Computed values

Compound & Symmetry & Case & Theory & Remark & Energy relative to the P$\bar{3}$m1 phase [meV per atom] \\
\hline
bismuth monoselenide (BiSe) & P6$_{3}$/mmc, No. 194 & - & PET-OMAD-S (machine-learned potential) & doubtful: it includes the strain energy of another functional's geometry & 154.6 \\
monoclinic yttrium sesquioxide & C2/m, No. 12 & - & PW91 & doubtful: it includes the strain energy of another functional's geometry & -22.16 \\
HgZnSe2 & P-4m2 & - & PET-OMat-S (machine-learned potential) & doubtful: it includes the strain energy of another functional's geometry & -126.7 \\
lanthanum sesquioxide (La$_{2}$O$_{3}$) & P6/mmm, No. 191 & P$\bar{6}$2m starting geometry & DFT-PBEsol & doubtful: it includes the strain energy of another functional's geometry & 247.3 \\
Al3 Cu1 & Pm$\bar{3}$m, No. 221 & - & rSCAN & doubtful: it includes the strain energy of another functional's geometry & -4.02 \\
Cd1 H2 O2 & P3m1, No. 156 & - & r2SCAN+D4 & - & 199.6 \\
SbTe & Fm-3m & started as rocksalt & AM05 & doubtful: it includes the strain energy of another functional's geometry & 109.8 \\
ordered Si$_{0.5}$Sn$_{0.5}$ & F$\bar{4}$3m, No. 216 & - & GFN1-xTB (tight binding) & - & 103.7 \\
Na2 Ni1 O2 & Immm, No. 71 & - & PBE+U & doubtful: it includes the strain energy of another functional's geometry & -159.8 \\